Calculated properties

Crystal  Symmetry  Case  Method  Remark  Result
Ba2HfSe4  I4/mmm, No. 139  -  PET-OMAD-S (machine-learned potential)  without LO-TO splitting  maximum zone-center phonon frequency (no LO-TO splitting) 239 1/cm
HfTa2Zr3GaBi2  Amm2, No. 38  -  r2SCAN  -  mass per unit volume 11.20 g/cm^3; mean NN distance 2.799 Å; unit-cell parameter a 3.930 Å; b-axis length 13.18 Å; unit-cell parameter c 7.449 Å; Hf–neighbour distance averaged over the 12 closest atoms 3.110 Å
L12 TaRh3  Pm-3m, No. 221  substitutional chromium impurity at the rhodium site (Cr_Rh), 1 out of 24  r2SCAN  doubtful  net spin magnetisation per cell 2.64 μ_B
Ba2In2O5  C2/m, No. 12  -  MACE-MPA-0 (machine-learned potential)  -  G_H 34.11 GPa; Hill-averaged Young's modulus 87.59 GPa; Poisson's ratio (Voigt–Reuss–Hill average) 0.284; longitudinal sound velocity v_l (polycrystalline) 4.369 km s⁻¹; transverse elastic wave velocity in the polycrystal 2.399 km s⁻¹; θ_D from the mean sound velocity 302.8 K
Ga6PAs5  P31m  S substituting for As (site 2 of 2), 1 in 15  HSE06  -  calculated maximum gap around the Fermi energy 1.225 eV; calculated energy of the lowest unoccupied state relative to the highest occupied state 0.000 eV
Y5MoWS12  C2  -  LDA  doubtful: a missing or small moment may come from starting with too little spin, or none  magnetization M 0.02 μ_B/atom
brownmillerite Ca2Al2O5  -  substitutional cadmium impurity at the aluminum site (Cd_Al) (4-fold site), 1 out of 8  PBEsol  -  substitution energy E_sub 7.01 eV
ZrTe5  Cmcm, No. 63  substitutional bismuth impurity at the zirconium site (Bi_Zr), 1 out of 6  vdW-DF-C09  -  calculated energy of the lowest unoccupied state relative to the highest occupied state 0.000 eV
NbVC  Pnma  (100) surface, 15.7 Å film  vdW-DF3-opt2  -  work function Φ 3.77 eV
SrPb2Te2Se  C2, No. 5  -  HSE06  -  volume 33.8 Å³ per atom
Y2Pt5Si2  P4/mmm  neutral Y vacancy (12-fold site), 36-atom cell  r2SCAN  -  average outward movement of the atoms coordinating the defect site -0.062 Å; maximum atomic displacement in the host lattice 0.071 Å
Sr2Pd4InAs3  C222, No. 21  substitutional lanthanum impurity at the strontium site (La_Sr), 1 out of 6  r2SCAN+D3(BJ)-ATM  -  substitution energy E_sub -0.82 eV